Computed values

harmonic transition-state theory on RPBE//rev-vdW-DF2 run on the reaction SiHCl3* → SiHCl2* + Cl* on Co/Si-terminated CoSi(100) precovered with 3.4 CH2CHCH2 per nm², 1.17 nm² cell (remark: the barrier may be too high, as the path starts above the reactants' lowest state; the layer rearranges into a higher form than its reference, and a lower one may exist; the barrier may be too low, as DFT didn't follow the whole path) finished: log₁₀ of the reaction probability per gas-surface collision at 300 °C, without blocking by the layer = -21.2
r²SCAN on r²SCAN+rVV10 geometries run on clean (0001) surface of β-Si3N4, C atom (in C8H19N2Si; bonded to 3 H and C; one of 6 alike) of reacted SiH2(NHtBu)2 (split into C8H19N2Si (on N and Si), H (on Si) and 2 × H (on N)), surface concentration Γ = 0.67 nm⁻² (remark: the surface is metastable, as it has a lower form; other products may be lower) finished: ground-state QTAIM charge of C = -0.04 e, Q_Bader of C (final state, incl. core-hole charge) = -1.11 e, Bader electrons gained by the adsorbate upon core-hole creation (overestimates the charge transfer) = 0.15, CLS_max − CLS_min for C 1s over like atoms (initial state) = 0.34 eV
rev-vdW-DF2 run on reaction Ru(PhEt)(chd)* → Ru(chd)* + PhEt* on Ru(10-15) precovered with 11.8 H per nm², 1.69 nm² cell, PhEt: ethylbenzene, chd: 1,3-cyclohexadiene (remark: the barrier may be too high, as the path starts above the reactants' lowest state) finished: length of the breaking Ru-C bond in the transition state = 3.17 angstrom, TS imaginary mode frequency with a frozen slab (absolute value) = 14 cm^-1, Q_ads^TS (Bader, net) = -0.41 e, zero-point energy correction to the forward activation energy = 0.00 eV
PBEsol + harmonic transition-state theory on rescaled r²SCAN geometries and vibrations run on Au (Fm-3m), interstitial chlorine (Cl_i) diffusion, p(Cl2) = 1 bar, dilute-solution approximation, compound formation neglected (remark: not checked against measurements; the small cell strains the interstitial, raising its energy; the small cell strains the saddle, raising its energy; the barrier differs much at the rougher settings that chose the path) finished: log10 P (permeability in atoms/m/s, T = 100 °C) = -33.4, log10 P (permeability in atoms/m/s, T = 400 °C) = -10.2, log10 P (permeability in atoms/m/s, T = 800 °C) = 0.6
LDA on r²SCAN+rVV10 geometries run on short-circuited Ru(0001)/HfO2(111)/Ru(0001) capacitor with a polar Pca2_1 film, 6 cation planes thick, hcp Ru strained to fit the film, abrupt single-domain model, polarization counted from cubic fluorite, with 1/2 H added for each outermost cation at its top interface, polarized toward the top interface (remark: not checked against measurements) finished: top-interface CBO shift from the stoichiometric-interface value = -0.10 eV
ωB97M-V//ωB97X-D3(BJ) run on the gas-phase protolysis NbI5 + HN(CH3)2 → Nb(N(CH3)2)I4 + HI (remark: this method missed its lab check on transition metals' reaction enthalpies) finished: enthalpy change of the reaction at 298 K = -27.2 kJ mol⁻¹, Gibbs free energy of the products relative to the reactants at 100 °C and 1 bar = -24.1 kJ mol⁻¹, Gibbs free energy of the products relative to the reactants at 200 °C and 1 bar = -23.2 kJ mol⁻¹, Gibbs free energy of the products relative to the reactants at 300 °C and 1 bar = -22.4 kJ mol⁻¹, Gibbs free energy of the products relative to the reactants at 400 °C and 1 bar = -21.7 kJ mol⁻¹
r²SCAN+rVV10//rev-vdW-DF2 run on loss of one H atom from adsorbed HCOOH to the Mo(110) surface, leaving COOH* and H*, at a CH2CHCHCH2 precoverage of 1.8 per nm², slab cell with a surface area of 1.12 nm² (remark: the same calculation in rev-vdW-DF2 missed its lab check on clean surfaces' barriers; the layer has a lower arrangement that the search missed; the barrier may be too high, as the path starts above the reactants' lowest state; any barrier to entering the layer is left out) finished: transition-state energy referenced to the vapor-phase reactant = -1.56 eV
rev-vdW-DF2 run on bare Al(111), ordered monolayer of the phosphonic acid C6H6F9O3P (R-PO(OH)2 → RPO3H* + ½ H2, R = 1H,1H,2H,2H-perfluorohexyl), 3.63 molecules per nm², 1 per cell (remark: not checked against measurements; a thicker slab binds a little more weakly) finished: ΔE_rxn per molecule (vs uncoated surface + gas, negative if favourable) = -2.93 eV, energy change per unit area on reaction of the gas with the uncoated surface (negative if energy is released) = -10.6 eV/nm²
r²SCAN+rVV10 on r²SCAN geometries run on Si(111) with one Si-H bond per outermost atom, of which 7.8 per nm² are converted to Si-I, recoil ejection of SiI from the surface, COM kick to SiI along the outward normal, 3 Si-Si bonds to slab, group's Si at depth 2.45 Å from topmost atom, A_cell = 1.15 nm², T = 0 K (remark: the same calculation in r2SCAN missed its lab check on differences between elements' cohesive energies) finished: frozen-fragment dissociation energy for loss of neutral SiI = 6.05 eV
r²SCAN with half a core hole run on non-crystalline Ga-Zn oxide of metal composition Ga:Zn = 1:5, O atom (neighbours Ga at 1.84 Å (which has 4 O), Zn at 1.87 Å (3 O), Zn at 1.94 Å (4 O); 2.41 Å from the defect) at an O vacancy (charge +2; the missing O was bonded to 1 Ga and 3 Zn; nearest metals Zn at 2.1 Å, Zn at 2.2 Å, Zn at 2.3 Å, Ga at 2.4 Å and Zn at 3.5 Å), broadened by 1 eV, energy scale aligned to the experimental peak of ZnO (remark: not checked against measurements; a learned potential made the glass; includes a lasting rearrangement of the glass) finished: O K-edge XANES peak height (absolute cross section, peak 1 of 2) = 1.10 Mb, O K-edge XANES peak height (absolute cross section, 2nd of 2 peaks) = 0.44 Mb
r²SCAN+rVV10 run on Ir(111) with no preadsorbed species, band of the antisymmetric Ge-H stretch of GeH3 bonded to Ir (one mode per cell) at the reacting site after the step GeH4 → GeH3* + H*, 1.0 nm² per periodic cell (remark: such values missed their lab check in r2SCAN+rVV10; the product may have lower forms) finished: ν̃_harm = 2102 cm^-1, fundamental frequency in the Morse oscillator model = 2021 cm^-1, harmonic band position after H → D exchange = 1499 cm^-1
r²SCAN-D4/SMD//B3LYP-D4 run on the aqueous cleavage of the Ge-Si bond of GeH2(SiH3)-SiH3 (a cluster model of SiGe) by F⁻, 4 further explicit waters, etchant at 1 mol/L, an alternative to the lowest path found, direct path with no adduct (remark: this method missed its lab check; rough, as a constrained structure stands in for a saddle; ωB97M-V's barriers for Ge and SiGe are far above those from measured etch rates) finished: Gibbs free energy barrier at 25 °C (largest rise from the reactants or any preceding minimum) = 169.6 kJ mol⁻¹